Task: estimate the r2SCAN result for the W-doped Σ19(331)[1-10] symmetric tilt GB of fcc Cu (most stable site, solute coverage of 1 atom per 1.11 nm²).
Answer: shortest W-Cu distance from the solute 2.56 Å, W solute charge from Bader analysis 0.58 e and V_Vor(W solute) 12.6 Å³